- reaction [Co(H2O)6]²⁺ + C2H4NO2⁻ ⇌ [Co(C2H4NO2)(H2O)4]⁺ + 2 H2O in aqueous solution, ligand, in any protonation state: glycinate: r2SCAN-D4/SMD//B3LYP-D4 with 12 explicit outer waters (remark: the same calculation in ωB97M-V/SMD missed its lab check; the method's mean absolute error on like measurements is 1.9 log units) log10 of the stability constant at 25 °C 6.7
- 4H-SiC [P63mc], P on Si's site next to interstitial C, 4H polytype, charge +1, Cs symmetry, local vibrational mode: the 3rd highest of 4, an asymmetric Si-C-Si stretch: RPBE at r2SCAN's lattice (remark: the ground state's spin is unsure; may lie within the host's longitudinal optical band) harmonic vibrational frequency 988 cm^-1
- reaction cyclo[C(CH2CH3)CH2CH2CHCH]* → EtCpH* + H* on Ru(0001), EtCpH: 1-ethylcyclopentadiene: rev-vdW-DF2 (remark: not checked against measurements) surface reaction energy ΔE, each adsorbate in its own cell -0.41 eV
- amorphous SiO2 with 4.1 OH per nm², reaction [CH3O3S]* + MoO2Cl2 → Cl* + [CH3O3S]MoO2Cl at a full inhibitor layer of methanesulfonic acid (bound by MeSO3H + OH* → CH3SO3* + H2O; 3.4 per nm²), less one molecule per cell,, 1.45 nm² cell, gas at 10 Pa: transition-state theory on HSE06-D3(BJ)//r2SCAN+rVV10 (remark: not checked against measurements; one patch of a glass that a learned potential made; the slab has a lower form; with estimated vibrations) log10(net TOF / s⁻¹) at 250 °C, without competing reactions -9.2, log10(net TOF / s⁻¹) at 400 °C, without competing reactions -7.4, log10(net TOF / s⁻¹) at 550 °C, without competing reactions -6.2